Computed values

[r2SCAN+rVV10] Rb2CdBr4 (space group P2_1/m, No. 11): field gradient Vzz (Cd) = 2.17 ×10²¹ V/m², field gradient's asymmetry (Cd) = 0.62
[r²SCAN] filled beta-Mn-type Mo3Re2C: states at Fermi level with spin-orbit coupling = 0.80 per eV per atom
[r2SCAN+rVV10] C16H14CaN2O4 (space group C2/c, No. 15): bulk over shear modulus = 2.90, longitudinal sound speed = 4.05 km/s, transverse sound speed = 1.97 km/s, mean sound speed = 2.21 km/s, Debye temperature = 310 K, minimum lattice thermal conductivity = 0.99 W/(m K)
[r²SCAN] Nd2Mn3Cu9As7 (space group P-6): electrons per atom (filled shells, Nd 5d) = 2.3, band centre from the Fermi level (filled shells, Nd 5d) = -3.70 eV, electrons per atom (filled shells, Mn 3d) = 5.5, band centre from the Fermi level (filled shells, Mn 3d) = -3.73 eV, electrons per atom (filled shells, Cu 3d) = 9.7, band centre from the Fermi level (filled shells, Cu 3d) = -3.66 eV
[r²SCAN] CsCl-type CaHg (space group Pm-3m, No. 221): formation energy = -0.60 eV per atom; vs observed: formation enthalpy = -114 kJ/mol (298 K, Knudsen effusion mass spectrometry)
[r²SCAN] Sr2Pt3InSi4 (space group P-4m2, No. 115): electrons per atom (filled shells, Pt 5d) = 9.0, band centre from the Fermi level (filled shells, Pt 5d) = -4.00 eV, electrons per atom (filled shells, In 5s) = 1.0, band centre from the Fermi level (filled shells, In 5s) = -6.86 eV, electrons per atom (filled shells, In 5p) = 2.3, band centre from the Fermi level (filled shells, In 5p) = -4.29 eV
[r²SCAN] VCo4Ge2 (space group R-3m, No. 166): largest spin moment within a sphere = 0.99 μB
[r2SCAN+rVV10] RbAg2ThCl8 (space group P-1, No. 2): electron effective mass = 2.30 electron masses
[r²SCAN] CsLi2(SH)3 (space group P2_1/m, No. 11): electrons per atom (filled shells, Cs 5p) = 6.0, band centre from the valence band top (filled shells, Cs 5p) = -7.40 eV, electrons per atom (filled shells, H 1s) = 0.6, band centre from the valence band top (filled shells, H 1s) = -5.37 eV, electrons per atom (filled shells, S 3p) = 5.0, band centre from the valence band top (filled shells, S 3p) = -1.48 eV
[r²SCAN] Ti2Cu2Ga3 (space group Cmcm, No. 63): mean Bader basin volume (Ti) = 11.3 Å³, mean Bader basin volume (Cu) = 13.8 Å³, mean Bader basin volume (Ga) = 16.9 Å³
[r²SCAN] CaMg3Zn (space group P2_1/m, No. 11): shear modulus = 18.4 GPa, Young's modulus = 47.1 GPa, Poisson ratio = 0.28, density = 2.44 g/cm³, hydrostatic bulk modulus = 34.9 GPa, universal anisotropy index = 6.0
[r2SCAN+rVV10] NiS2 (space group P2_1/c, No. 14): wavelength (dip in reflectance) = 470 nm, reflectance (dip in reflectance) = 33 %
[r2SCAN+rVV10] C6H5BKN3 (space group P-1, No. 2): shear modulus = 4.5 GPa, Young's modulus = 11.7 GPa, Poisson ratio = 0.31, density = 1.33 g/cm³, hydrostatic bulk modulus = 9.3 GPa, universal anisotropy index = 1.9
[r²SCAN] ScAlSi (space group Cmcm, No. 63): mean interband ε2 from 800 to 2500 nm = 27
[r²SCAN] La2PdAl7 (space group I41md): states at the Fermi level per eV per atom of its element (La 5d) = 0.35, states at the Fermi level per eV per atom of its element (La 4f) = 0.065, states at the Fermi level per eV per atom of its element (Pd 4d) = 0.080, states at the Fermi level per eV per atom of its element (Al 3p) = 0.13
[r²SCAN] EuNi4B (space group P6/mmm, No. 191): log moment slope with log volume = 0.28, hydrostatic bulk modulus = 150 GPa